| Formula | Symmetry | Method | Result |
|---|---|---|---|
| UAs2 | P4/nmm | r2SCAN | Bader partial charge averaged over U sites 1.68 e; Bader partial charge averaged over As sites -0.84 e |
| Ti<sub>6</sub>WZn<sub>5</sub> | No. 65 | r2SCAN | Bader partial charge averaged over Ti sites 1.16 e; Bader partial charge averaged over W sites -1.73 e; Bader partial charge averaged over Zn sites -1.05 e |
| RbFeBr3 | C2/c | r2SCAN+U+rVV10 | Bader partial charge averaged over Rb sites 0.87 e; Bader partial charge averaged over Fe sites 1.23 e; Bader partial charge averaged over Br sites -0.70 e |
| Hf2ZrCu | P4/mmm | r2SCAN | Bader partial charge averaged over Hf sites 0.40 e; Bader partial charge averaged over Zr sites 0.49 e; Bader partial charge averaged over Cu sites -1.29 e |
| Ce<sub>3</sub>Rh<sub>2</sub>Ge<sub>2</sub> | No. 57 | r2SCAN | Bader partial charge averaged over Ce sites 1.30 e; Bader partial charge averaged over Rh sites -1.03 e; Bader partial charge averaged over Ge sites -0.92 e |
| SrLaAgSi<sub>3</sub> | No. 69 | r2SCAN | Bader partial charge averaged over Sr sites 1.37 e; Bader partial charge averaged over La sites 1.51 e; Bader partial charge averaged over Ag sites -0.79 e; Bader partial charge averaged over Si sites -0.70 e |
| Na2NiCrF7 | Imma | r2SCAN+U | Bader partial charge averaged over Na sites 0.92 e; Bader partial charge averaged over Ni sites 1.51 e; Bader partial charge averaged over Cr sites 2.06 e; Bader partial charge averaged over F sites -0.77 e |
| GaIrCl6 | C2 | r2SCAN+rVV10 | Bader partial charge averaged over Ga sites 1.64 e; Bader partial charge averaged over Ir sites 1.06 e; Bader partial charge averaged over Cl sites -0.45 e |